At the r2SCAN+rVV10 level, Ga2SrTe4 (space group I4/m, tetragonal) shows a number of 4s electrons per gallium atom in filled states of 1.1, a DOS-weighted average of E − E_VBM over occupied Ga 4s states of -6.59 eV, a number of 4p electrons per gallium atom in filled states of 1.9, a number of 5s electrons per tellurium atom in filled states of 1.8, a DOS-weighted average of E − E_VBM over occupied Te 5s states of -10.43 eV and a number of 5p electrons per tellurium atom in filled states of 4.5.
According to r2SCAN+U, Ti2LaSrO6 (space group Pc, monoclinic) has a magnetic moment of 0.10 μB/atom.
According to DFT (r2SCAN), Ga5Zn2Ag5 (space group C2/m, monoclinic) has an elastic stiffness C11 of 102 GPa, an elastic stiffness C12 of 71.5 GPa, an elastic stiffness C13 of 50.7 GPa, an elastic stiffness C22 of 122 GPa, an elastic stiffness C23 of 70.2 GPa and an elastic stiffness C33 of 117 GPa.
At the r2SCAN+U+rVV10 level, Mn2I3Cl (space group C2/m) shows a formation energy relative to the convex hull of 21 meV atom⁻¹, a density of 4.50 g/cm3 and a formation energy E_f calculated with spin–orbit coupling (SOC) of -1.010 eV/atom.
At the DFT (r2SCAN) level, BiAuPd4 (space group C2/m, monoclinic) shows a bismuth electric field gradient (Vzz) of 29.2 ×10²¹ V/m², an asymmetry parameter of the electric field gradient at Bi of 0.45, a modulus of the bismuth nuclear quadrupole coupling e²Qq/h of 298 MHz and a highest Bi NQR frequency of 48.8 MHz.
At the DFT (r2SCAN) level, GaIrZr (space group P-62m, hexagonal) shows an imaginary dielectric function ε2 (interband only) at 3 eV of 18 and an imaginary dielectric function ε2 (interband only) at 5 eV of 13.
At the DFT (r2SCAN) level, SnAu14As (space group Amm2, orthorhombic) shows a number of 5d electrons per gold atom in filled states of 9.7, a gold 5d band centre (filled states only, Fermi level at zero) of -4.35 eV, a number of 5s electrons per tin atom in filled states of 1.6, a tin 5s band centre (filled states only, Fermi level at zero) of -7.39 eV, a number of 5p electrons per tin atom in filled states of 2.7 and a tin 5p band centre (filled states only, Fermi level at zero) of -4.54 eV.
At the r2SCAN+SOC level, AgLaCaSe3 (space group P21/m, monoclinic) shows a valence-band spin-splitting energy of 0.00 meV, a VB spin-splitting coefficient α of 0.00 eV Å, a spin-orbit-induced spin splitting in the conduction band of 0.00 meV and a CB spin-splitting coefficient α of 0.00 eV Å.